At the PBEsol+U level, TbSBr [P4/nmm] shows a CBM effective mass of 0.40 m₀.

At the r²SCAN level, Na6B2AsP3 [R3] shows a CBM effective mass of 0.53 m₀.

According to r²SCAN, RbMg4Sb3 [P4/mmm] has a CBM effective mass of 0.37 m₀.

According to LDA, Mg2SiGeN4 [Pc] has a CBM effective mass of 0.31 m₀.

At the r2SCAN+D3(BJ) level, Ag2RaSiS4 [I-42m] shows a CBM effective mass of 0.25 m₀.

According to rev-vdW-DF2, Li2ZnSiSe2S2 [C2] has a CBM effective mass of 0.32 m₀.

At the r²SCAN level, Zn3CdO2Se2 [C2] shows a CBM effective mass of 0.11 m₀.

According to r²SCAN, RbKPdBrCl3 [Pm] has a CBM effective mass of 1.06 m₀.